First-principles data

Cd₂Mn₂SSe₃ in P1 was studied in HSE06, where its net magnetic moment μ equals 0.00 Bohr magnetons per atom.
Within PBEsol+DMFT, CuVO3 in Im-3 (-0.8% biaxial strain in the (111) plane) is found to have a calculated E_g of 0.00 eV.
Na₃SeO₄F in I4/mcm was studied in LDA, where its calculated E_g equals 3.49 eV.
U₃Si₂B₂ in I4/mmm was studied in r²SCAN, where its density of states within about 0.2 eV of the Fermi energy equals 1.077 states/eV per atom, its spin polarization near the Fermi level equals 26.67 % and its largest on-site spin moment equals 1.427 μ_B.